Formula  Space group  Method  Mean electron mass [electron masses]
KAgTe  P6̄m2  r2SCAN meta-GGA  0.10
Ca3Nb2O8  C2/m  GGA-PBEsol  0.60
AlSbSiS  P3m1  r2SCAN+D3(BJ)  0.48
Zn4SnSiO8  I-4  DFT-LDA  0.26